DFT results

Within GGA-PBEsol, trigonal Ni5Al3 in P3m1, no. 156 (ferromagnetic) is found to have a DOS within ~0.4 eV of E_F of 0.988 states/eV per atom, a degree of spin polarisation around E_F of -33.79 % and a largest on-site spin moment of 0.616 Bohr magnetons.
Within DFT-LDA, monoclinic Al3B3N5As in Cm, no. 8 is found to have a DOS within ~0.4 eV of E_F of 0.085 states/eV per atom.
orthorhombic CH3SiNO in Pnma, no. 62 (at 6 GPa) was studied in r2SCAN+D3(BJ) (remark: without LO-TO splitting), where its highest Γ-point phonon frequency equals 2394 cm⁻¹.
triclinic C14H20MnN2O10 in P-1, no. 2 was studied in LDA+U, where its total magnetic moment per atom equals 0.11 μB per atom.
Within GGA-PBEsol, tetragonal NbNi2Al in P4/mmm, no. 123 (remark: without LO-TO splitting) is found to have a highest Γ-point phonon frequency of 327 cm⁻¹.
orthorhombic Mg3In2Pb3 in Immm, no. 71 was studied in GGA-PBEsol, where its V/N equals 25.4 Å3/atom.
Within HSE, Cu4P3S4 in P-1 (-2.4% biaxial strain in the (001) plane, other dimensions held) is found to have a calculated direct gap E_g,dir of 2.259 eV.
Within DFT-LDA, HfCu6Sb in P4/mmm (remark: doubtful: it includes the strain energy of another functional's geometry) is found to have a formation enthalpy of 0.08 eV atom⁻¹.
Within r²SCAN, tetragonal HfTiCo2Ge4 in P4mm, no. 99 is found to have a DOS within ~0.2 eV of E_F of 0.485 states/eV per atom, a VRH shear modulus G of 84.85 GPa, a Young's modulus E in the Hill approximation of 211.7 GPa, a single-crystal elastic constant C11 of 241.6 GPa, a single-crystal elastic constant C12 of 101.9 GPa and a single-crystal elastic constant C13 of 95.77 GPa.
Within DFT-LDA, tetragonal Ta2Se in P4/nmm, no. 129 ((001) plane strained biaxially by -3%, remaining dimensions unchanged) is found to have a DOS within ~0.2 eV of E_F of 0.727 states/eV per atom.
Within SOGGA11, Pb2Cd3SeTe4 in I4mm (at 3 GPa) is found to have a V/N of 27.7 Å3/atom.
Within GGA-PBEsol, monoclinic Ga5Al3Sb6As2 in Cm, no. 8 is found to have a conduction-band effective mass of 0.04 m_e.
trigonal SrRuFeO6 in P-31c, no. 163 ((0001)-plane biaxial strain: -4.5%) was studied in mBJ, where its total magnetic moment per atom equals 0.67 μB per atom.
Within PBEsol+DMFT, tetragonal TiNi6As in P4/mmm, no. 123 is found to have a long-time d-shell moment in the paramagnet (maximum over sites) of 0.073 Bohr magnetons, a largest instantaneous d-electron local moment of 1.595 Bohr magnetons and a quasiparticle mass enhancement of 1.393.
2H-silver aluminum oxide was studied in GGA-PBEsol, where its conduction-band effective mass equals 0.49 m_e.
Within PET-OMat-S (machine-learned potential), trigonal RhC6N6H3 in P-31m, no. 162 ((0001) plane strained biaxially by +2.4%, remaining dimensions unchanged) is found to have a strain energy of 4.833 meV per atom and an average in-plane stress (σ_xx + σ_yy)/2 (tensile > 0) of 2.344 GPa.